delafossite LuAgO<sub>2</sub> / r2SCAN+rVV10 / mean refractive index change per unit pressure 4.83 10⁻³ per GPa / largest stress-optical coefficient 17.2 per TPa / maximum M<sub>2</sub> (longitudinal acoustic mode) 4.21 10⁻¹⁵ s³/kg